At the RPBE on r2SCAN+rVV10 geometries level, the W/o-Hf<sub>0.5</sub>Zr<sub>0.5</sub>O<sub>2</sub>/W stack in short circuit ((001)-oriented Pca2_1 film, (110)-oriented metal) (8 cation planes thick, ordered alloy, bcc W strained to fit the film, abrupt single-domain model, polarization counted from cubic fluorite, with Nb in place of all the outermost cations and 1/2 O added for each outermost cation at its top interface, polarized away from the top interface) (remark: not checked against measurements) shows a Δ(E<sub>CBM</sub> − E<sub>F</sub>) at the top interface relative to the stoichiometric termination of 0.10 eV.
According to HSE06, N on O's site in amorphous In-Ga-Zn oxide (In:Ga:Zn = 1:1:2) (at an O site originally bonded to Ga at 1.83 Å, Zn at 1.95 Å, Zn at 1.97 Å, Zn at 2.05 Å) (remark: a learned potential made the glass; not checked against measurements, and a related check on crystals missed; one site in one model) has a trap level E<sub>t</sub> − E<sub>v</sub> (-1/+1) of 1.16 eV.
According to a collision-limit estimate on CCSD(T)//PBE0-D3(BJ), the gas-phase reaction Si(NH2)(OMe)3 → Si(NH2)(OMe)2 + OMe (remark: not checked against measurements) has a log10(k∞,max/s⁻¹) at 200 °C of -38.1, a log10(k∞,max/s⁻¹) at 300 °C of -28.1 and a log10(k∞,max/s⁻¹) at 400 °C of -21.1.
At the GGA-PBEsol level, the band of the wag of PH2 bonded to Si (one mode per cell) at the reacting site after the step PH3(g) → PH2* + H* (at the two atoms of one dimer (bare Si and bare C)) on clean (2 × 1) Si(001) surface (2.4 nm² cell) (remark: the product may have lower forms) shows a harmonic wavenumber of 611 cm⁻¹.
At the ωB97M-V/C-PCM//B3LYP-D4 level, HCl attack on an InCl<sub>2</sub>(H<sub>2</sub>O)-SbH<sub>2</sub> cluster representing InSb with In–Sb bond rupture in aqueous medium (3 further explicit waters, etchant at 1 mol/L, its parts already together, a path on which the metal first binds the new group) (remark: this method missed its lab check; in ωB97M-V/SMD it lies below a neighboring minimum, so is no barrier from that side; includes the metal's uptake of water; the metal may hold too few waters) shows a ΔG(TS3, In–Sb cleavage) vs. separated reactants at 25 °C of 1.2 kJ/mol.
At the HSE06 on r2SCAN geometries level, an In atom (bonded to 5 O; 2.97 Å from the defect) at interstitial H (charge -1; as a hydroxyl; nearest metals In at 2.7 Å, In at 2.8 Å, In at 2.9 Å, In at 3.0 Å and Zn at 3.1 Å) in amorphous In-Ga-Zn oxide (In:Ga:Zn = 3:1:1) (remark: such values missed their lab check, which had only other elements; a learned potential made the glass; metals trap two of the electrons, and in HSE06 such forms are almost never as stable as charge +1; includes a lasting rearrangement of the glass) shows a ¹¹⁵In quadrupolar coupling constant C_Q of 74 MHz.
According to transition-state theory on r2SCAN+rVV10, MoO2Cl2 adsorbed on a full inhibitor layer of 1-octanethiol (bound by OctSH + OH* → C8H17S* + H2O; 4.5 per nm²) on amorphous Al2O3 with 7.2 OH per nm² (1.11 nm² cell, gas at 10 Pa) (remark: not checked against measurements; one patch of a glass that a learned potential made; the slab has a lower form; with estimated vibrations) has a base-10 logarithm of the equilibrium fractional coverage of the intact adsorbate at 400 °C, without reactions of -10.3.
At the transition-state theory on r2SCAN+rVV10 (no better than guessing on published processes) level, the initial uptake of bis(ethylcyclopentadienyl)ruthenium with no inhibitor on clean Ru(0001) vs. AlN(0001) with 75% of the surface Al atoms terminated by NH<sub>2</sub> and 25% by NH<sub>3</sub> (precursor at 10 Pa) (remark: this method missed its lab check on sticking probabilities; first steps on ideal surfaces, not a film's selectivity; this approach missed its lab check on selectivity; uptake on AlN may be too low; uptake on Ru(0001) may be too high) shows a base-10 logarithm of the uptake rate on Ru(0001) relative to AlN at 150 °C of 36.6, a base-10 logarithm of the uptake rate on Ru(0001) relative to AlN at 250 °C of 30.5 and a base-10 logarithm of the uptake rate on Ru(0001) relative to AlN at 350 °C of 26.3.
According to r²SCAN, the vacancy–vacancy complex (V<sub>N</sub>–V<sub>Si</sub>) in beta-silicon nitride (on the N site with 3 Si neighbours at a mean 1.73 Å, net spin 3 μB at charge +2 and 2 μB at charge +1) (remark: the same atoms are lower as another defect; the spin is unsure; one charge would lose its carrier to a band; from an extrapolated curve; such barriers missed their lab check, and real ones can be far lower) has a Marcus barrier for hole capture in charge state +1 of 0.27 eV.
At the harmonic transition-state theory on rev-vdW-DF2 level, dissociation of adsorbed C<sub>2</sub>H<sub>5</sub> into adsorbed C<sub>2</sub>H<sub>4</sub> and an adsorbed H atom on Al-terminated γ-TiAl(110) (remark: this method missed its lab check on barriers) shows a log10 k<sub>fwd</sub> (s⁻¹) at 200 °C of 3.5, a log10 k<sub>fwd</sub> (s⁻¹) at 300 °C of 5.0, a log10 k<sub>fwd</sub> (s⁻¹) at 400 °C of 6.1 and a log10(k<sub>rev</sub>/s⁻¹) at 300 °C, per site at unit coverages of 7.3.
According to B3LYP-D4/C-PCM, the second transition state in the aqueous cleavage of the Si-O bond of Si(OH)2-O in the ring Si(OH)2O(SiH2O)3 (a cluster model of SiO2) by acid hydrolysis with H3O⁺ (3 further explicit waters, etchant at 1 mol/L, associative path; at this point: H transfer) has a Si–O distance to the leaving group of 1.842 Å and a magnitude of the unstable-mode frequency of 360 cm⁻¹.
According to scalar-relativistic PBE0, an isolated system of one neutral scandium atom and one neutral iodine atom (lowest electronic state found, relative to the separate atoms) (remark: not checked against measurements) has a pair interaction energy at an interatomic distance of 1.2 Å of 84.66 eV, a pair interaction energy at an interatomic distance of 1.3 Å of 58.14 eV, a pair interaction energy at an interatomic distance of 1.4 Å of 40.17 eV, a pair interaction energy at an interatomic distance of 1.5 Å of 27.40 eV, a pair interaction energy at an interatomic distance of 1.6 Å of 17.97 eV and a pair interaction energy at an interatomic distance of 1.8 Å of 6.443 eV.
According to B2GP-PLYP-D3(BJ)//ωB97X-D3(BJ), gaseous MoOS2 (name: oxodisulfidomolybdenum) (remark: not checked against measurements) has an adiabatic ionization potential with rearrangement of the cation of 9.06 eV, a vertical electron affinity EA_v of 2.87 eV, an adiabatic electron affinity E<sub>ea</sub> of 3.17 eV and a first VDE of the corresponding monoanion of 3.58 eV.
At the PBEsol ΔSCF on r2SCAN+rVV10 geometries level, a surface Si atom (bonded to 4 Ni and Si, and to N of the adsorbate; level with the adsorbate-free surface's top heavy atom) beside intact adsorbed pyridine on bare NiSi (010) substrate (Pnma axes, b < a, c) (coverage 0.89 per nm²) (remark: its lab check passed, but had no case like this; the thin slab distorts; the surface is metastable, as it has a lower form) shows a BE(Si 2p3/2) relative to the Fermi edge with single-line experimental calibration of 99.92 eV and a Si 2p3/2 binding energy shift relative to the substrate peak of 0.16 eV.
According to PBEsol at r2SCAN's lattice, the carbon–sodium complex (C<sub>Si</sub>–Na<sub>i</sub>) in quartz (silica) [P3<sub>2</sub>21] (charge 0, C1 symmetry) has a shortest C–O bond length at the defect of 1.324 Å.
At the ωB97M-V/C-PCM//B3LYP-D4 level, the aqueous cleavage of the Ge-Si bond of GeH-Si at a corner of a ten-atom cage cut from silicon and capped with H, as on a (111) face, with Si elsewhere (a cluster model of SiGe) by OH⁻ (3 further explicit waters, etchant at 1 mol/L, direct path with no adduct) (remark: this method missed its lab check; ωB97M-V's barriers for Ge and SiGe are far above those from measured etch rates) shows an effective activation Gibbs energy at 25 °C (maximum rise above the lowest preceding minimum, reactants included) of 123.8 kJ/mol and a log10 of the reaction rate per bond in 1/s from the Eyring equation at 25 °C with 1 M etchant of -8.9.
According to PBEsol + Boltzmann transport with a constant mean free path, TiCuGe [Pnma] (r2SCAN structure, axes b < a < c) (remark: not checked against measurements) has a three-axis-averaged transverse orbital Δρ/ρ(0) at Bℓ = 100 T nm (ℓ the mean free path) of 1.8 %, a three-axis-averaged transverse orbital Δρ/ρ(0) at Bℓ = 1000 T nm (ℓ the mean free path) of 46 %, an orbital LMR at B × MFP = 100 T nm (mean of three axes) of 1.1 % and an orbital LMR at B × MFP = 1000 T nm (mean of three axes) of 26 %.
According to rev-vdW-DF2, the band of the antisymmetric Hf-N stretch of N bonded to two C and Hf (mixed with the rock of CH3 bonded to N; 2 modes per cell) at the reacting site after the step Ge-H* + Hf(NMe2)4 → Ge-Hf(NMe2)3* + HNMe2 on H–Ge(100)(2×1) with one Ge–H bond per dimer atom (1.3 nm² cell) (remark: not checked against measurements; the product may have lower forms) has an infrared intensity per cell for polarization perpendicular to the surface of 0.8 km/mol.
According to HSE06 on r2SCAN geometries, an In atom (bonded to 6 O; 3.36 Å from the defect) at interstitial H (charge -1; as H on metal; nearest metals In at 1.8 Å, In at 2.0 Å, In at 2.2 Å, In at 3.0 Å and In at 3.4 Å) in amorphous In2O3 (remark: such values missed their lab check, which had only other elements; a learned potential made the glass; usually not the lowest form at this charge; includes a lasting rearrangement of the glass) has a ¹¹⁵In quadrupolar coupling constant C_Q of -209 MHz.
At the transition-state theory on RPBE with r2SCAN+rVV10's prefactor level, a single Co adatom on one layer of pseudomorphic Ag on Mo(110) (remark: not checked against measurements; the clean slab's structure differs between functionals; the added element's arrangement is assumed; the prefactor is assumed, and may be tenfold off) shows a per-path rate constant for adatom exchange with a surface atom at 25 °C of 16000 s⁻¹, a per-path rate constant for adatom exchange with a surface atom at 100 °C of 700000 s⁻¹, a per-path rate constant for adatom exchange with a surface atom at 250 °C of 5.3e+07 s⁻¹ and a per-path rate constant for adatom exchange with a surface atom at 400 °C of 5.8e+08 s⁻¹.
At the HSE06 + transition-state theory with r2SCAN prefactors level, interstitial hydrogen in amorphous indium gallium zinc oxide (In:Ga:Zn = 5:1:6) (mean over sites) (remark: a learned potential made the glass; not checked against measurements; only 8 of 28 sites gave a value; in r2SCAN it would probably ionise first at some sites; a larger cell would probably lower r2SCAN's barrier at most sites) shows a log10(rate/s⁻¹) at T = 100 °C, hydroxyl formation from H bound to metal, lowest-barrier hop, defect charge -1 of -2.4, a log10(rate/s⁻¹) at T = 250 °C, hydroxyl formation from H bound to metal, lowest-barrier hop, defect charge -1 of 2.0 and a log10(rate/s⁻¹) at T = 400 °C, hydroxyl formation from H bound to metal, lowest-barrier hop, defect charge -1 of 4.6.
According to r²SCAN, a Zn atom (bonded to 5 O at 2.03 to 2.18 Å) in amorphous InGaZnO4 (cooled at 3 K/ps) (defect-free, quenched sample 8) (remark: such values missed their lab check; a learned potential made the glass) has a ⁶⁷Zn C_Q of 22.3 MHz and a quadrupolar asymmetry parameter η<sub>Q</sub> of 0.06.
According to RPBE on rescaled PBEsol geometries, tungsten as a solute on the (111) face of copper [Fm-3m] (unreconstructed, with the A step (close-packed, with a square microfacet), on the vicinal (557) surface with terraces 12.4 Å wide, one W per 7.6 Å of step, with W in place of a top-layer Cu atom at the step's foot) has a W magnetic moment of 0.3 Bohr magnetons.
At the r2SCAN+rVV10 level, an isolated Mn atom on suspended defect-free graphene, strained 6% biaxially in tension (where it lands, in a periodic sheet of 72 atoms) shows a work function of the atom-bearing side of 4.11 eV.
At the LC-ωPBE + transition-state theory with a kT/h prefactor level, a Ga dangling bond (backed by two As and one O) near the interface of Al2O3 on Ga-terminated GaAs(001) (0.8 Å into the GaAs from interface 1, the upper cation-terminated (001) face of GaAs against Al2O3, total charge 0, reaction: Ga• + H2O → Ga-OH + H) (remark: one path at one site in one model; the released atom ends up bonded, not free; an end point may not be fully relaxed; more than one step, with one saddle converged; not checked against measurements) shows a log₁₀ of the forward reaction rate (s⁻¹) including zero-point energy at 125 °C of 2.3 and a log₁₀ of the forward reaction rate (s⁻¹) including zero-point energy at 400 °C of 6.9.
At the r2SCAN on r2SCAN+rVV10 geometries level, reacted GaEt3 (split into C4H10Ga (on Co and Si) and C2H5 (on Si)) on clean CoSi<sub>2</sub>(111) surface with Si–Co–Si trilayer termination (coverage 0.91 per nm²) (remark: other products may be lower) shows a work function after adsorption of 4.77 eV.
According to transition-state theory on optB88-vdW//r2SCAN+rVV10, (1,3-cyclohexadiene)(p-cymene)ruthenium adsorbed on a full inhibitor layer of bis(dimethylamino)dimethylsilane (bound by SiMe2(NMe2)2 → SiC6H17N2* + ½ H2; 1.9 per nm²) on bare Ru(0001) (1.57 nm² cell) (remark: not checked against measurements; with estimated vibrations) has an Arrhenius activation energy of molecular desorption at 250 °C of 0.85 eV, a common logarithm of k<sub>des</sub> in s⁻¹ for the molecularly adsorbed species leaving intact at 150 °C of 8.8, a common logarithm of k<sub>des</sub> in s⁻¹ for the molecularly adsorbed species leaving intact at 250 °C of 10.8 and a common logarithm of k<sub>des</sub> in s⁻¹ for the molecularly adsorbed species leaving intact at 350 °C of 12.1.
At the HSE06 (partly with r2SCAN force constants) + T-matrix and Boltzmann transport level, tin replacing indium in wurtzite indium nitride (charge +1, no free-carrier scattering, 1e20 defects/cm³) (remark: the same calculation in r2SCAN missed its lab check on dopants that give free carriers; the defect's scattering is probably a little low) shows an avg. phonon-defect relaxation rate 1/τ<sub>def</sub> (f = 0.5 THz) of 0.0025 ns⁻¹, an avg. phonon-defect relaxation rate 1/τ<sub>def</sub> (f = 1 THz) of 0.039 ns⁻¹, an avg. phonon-defect relaxation rate 1/τ<sub>def</sub> (f = 1.5 THz) of 0.19 ns⁻¹, an avg. phonon-defect relaxation rate 1/τ<sub>def</sub> (f = 2 THz) of 0.63 ns⁻¹, an avg. phonon-defect relaxation rate 1/τ<sub>def</sub> (f = 3 THz) of 6.4 ns⁻¹ and an avg. phonon-defect relaxation rate 1/τ<sub>def</sub> (f = 4 THz) of 8.7 ns⁻¹.
According to GGA-PBEsol, substitutional W (Ir site) at the 1/2⟨110⟩ dislocation of 60° character in iridium [Fm-3m] (Burgers vector 1/2⟨110⟩, line along ⟨110⟩, glide plane (111), one defect per 8.1 Å of line) has a W nearest-neighbour distance in bulk of 2.68 Å and a Löwdin atomic charge on W (bulk) of 0.17 e.
At the HISS level, Si dangling bond with two Si and one O back bonds near the Si(001)/HfO<sub>2</sub> interface (0.6 Å into the Si from interface 2, the lower (001) face of Si against HfO2, total charge +1, reaction: Si-H + H in a bond of the channel → bare Si + H2) (remark: one path at one site in one model; the same calculation in HSE06 missed its lab check) shows an IS energy vs. isolated DB⁰ + H<sub>2</sub>(g) + h⁺ at the Si VBM of -0.95 eV, an energy of the transition state with respect to a lone neutral dangling bond, a free H<sub>2</sub> molecule and a hole at the Si VBM of 0.31 eV and a FS energy vs. bare neutral DB, H<sub>2</sub>(g) and a hole at the Si VB edge of -0.51 eV.
At the LC-ωPBE-D3(BJ)/SMD//B3LYP-D4 with no outer waters level, the aqueous conversion of [TiO(C7H3NO4)(H2O)3] (pentagonal bipyramidal, singlet, ligand bound by 2 carboxyl O and 1 ring N) to [Ti(C7H3NO4)(OH)2(H2O)] (octahedral, singlet, ligand bound by 2 carboxyl O and 1 ring N) (balanced by liquid water; ligand, in any protonation state: dipicolinate) (remark: not checked against measurements) shows a standard Gibbs free energy change at 25 °C of -5.1 kJ/mol.
At the PBE0-D3(BJ)//ωB97X-D3(BJ) level, gaseous ReH4 (name: rhenium tetrahydride) shows a quartet–doublet electronic energy gap (E<sub>Q</sub> − E<sub>D</sub>) of 0.10 eV.